First-principles data

| Formula | Symmetry | Case | Theory | Remark | M_tot (q = +1) [Bohr magnetons] |
|---|---|---|---|---|---|
| HfO2 | Pca21 | Sc on Hf's site next to Ti on Hf's site | HSE06 | the host may rearrange around Sc_Hf–Ti_Hf(+1) | 2 |